Simulation summary

Zn$_{2}$ScPd$_{3}$ (P4/mmm, no. 123) | r2SCAN+SOC | calculated energy band gap: 0.00 eV
KNaMg$_{2}$As$_{2}$ (P4mm, no. 99) | GGA-PBEsol | bulk elastic modulus: 31 GPa
Cu2HgGeTe2SSe (Cm), +2.4% uniaxial strain along [001], other dimensions held | GGA-PBEsol | lowest zone-center optical phonon frequency (negative if imaginary): 30.79 cm⁻¹
Hg4ZnSe2Te3 (R3m) | r²SCAN | unit-cell edge length a: 4.467 Å | unit-cell edge length c: 55.02 Å | density: 7.381 g/cm3 | mean nearest-neighbour distance: 2.715 Å
Ga$_{2}$Al$_{3}$ (R-3m, no. 166) | r2SCAN+SOC | N(E) within ~0.2 eV of E$_{F}$: 0.387 states/eV per atom
PtMn (Pm-3m), on the lattice of NiMn | GGA-PBEsol | magnetization M: 1.85 μ_B/atom
InNbS4 (P2/c) | r²SCAN | directionally averaged hole effective mass (harmonic mean): 0.556 m₀ | highest phonon frequency at q = 0 for the cell used in the calculation: 399.9 cm⁻¹
HfAg2 (P4/nmm), at 5 GPa | HSE | lowest zone-center optical phonon frequency (negative if imaginary): 69.11 cm⁻¹
CsMgN$_{3}$O$_{6}$ (R3, no. 146) | r2SCAN0+SOC | volume per atom: 13.4 Å^3/atom
AgCuGa$_{2}$Se$_{4}$ (I-42m, no. 121) | HSE | average electron effective mass: 0.10 m₀
TiMo$_{2}$VSi$_{4}$ (Pmm2, no. 25) | HSE | N(E) within ~0.2 eV of E$_{F}$: 0.396 states/eV per atom
Ag$_{2}$GeSiTe$_{4}$ (Fmm2, no. 42) | HSE | volume per atom: 30.9 Å^3/atom